{"formula": "Si2Cl6(ads) → 2 SiCl3(ads) on NbSi2(10-12) (Si-terminated) with a preadsorbed I coverage of 5.2 nm⁻²", "case": "slab area 1.53 × 10⁻¹⁴ cm² per cell", "xc": "harmonic transition-state theory on rev-vdW-DF2", "remark": "this method missed its lab check on clean surfaces' barriers; only an estimate, as no saddle converged; may be too fast, as any rise to the separated fragments isn't counted", "200 °C forward rate constant, log10(k/s⁻¹)": -6.0, "300 °C forward rate constant, log10(k/s⁻¹)": -2.9, "400 °C forward rate constant, log10(k/s⁻¹)": -0.6, "decadic logarithm of the reactive sticking coefficient at 300 °C in the absence of blocking by the layer": -15.1}